Computed values

crystal	system	method	remark	¹⁷O QCC (C_Q) [MHz]
amorphous Ga-Zn oxide (Ga:Zn = 1:1)	O atom (bonded to 2 Ga and 1 Zn at 1.87 to 1.96 Å), defect-free, quenched sample 7	LAK on r2SCAN geometries	such values missed their lab check; a learned potential made the glass	6.04
a-InGaO (In:Ga = 2:1)	O atom (bonded to 3 In at 2.00 to 2.19 Å), defect-free, quenched sample 8	r2SCAN with semicore states	such values missed their lab check; a learned potential made the glass	4.64